First-principles data

[DFT-PBEsol] Li2CdSiS4 (I-4, no. 82), vanadium dopant on a Si site, 1 of 4 replaced: energy of substitution = 0.70 eV
[PBEsol+D3(BJ)] ordered Sn0.5Si0.5C (R3m, no. 160), Al dopant on a Sn site (AlSn), 1 of 7 replaced (remark: doubtful: it includes the strain energy of another functional's geometry): energy of substitution = -1.60 eV
[PET-OMat-S (machine-learned potential)] Ca3PdAl3Ge2 (P31m, no. 157), Ga dopant on a Ge site (GaGe), 1 of 6 replaced: energy of substitution = 0.64 eV
[MACE-MPA-0 (machine-learned potential)] Al4N2PAs (P3m1, no. 156), Se dopant on an As site (SeAs), 1 of 4 replaced: energy of substitution = -0.37 eV